When a 2D sheet of CaPS₃ (#148) (4 layers) is calculated with HISS, the theoretical minimum vertical band gap is 4.431 eV and the orientationally averaged effective hole mass (harmonic average) is 2.301 m_e.